Simulation summary

In3Al5N8 (Pm) / revPBE / calculated widest gap near the Fermi level: 1.664 eV / calculated gap between filled and empty levels: 1.664 eV
orthorhombic Ta2NbCN2 (0 1 0) surface (Amm2, #38), 9.2 Å slab / DFT-PBEsol / density of states within about 0.2 eV of the Fermi level: 0.520 states/eV per atom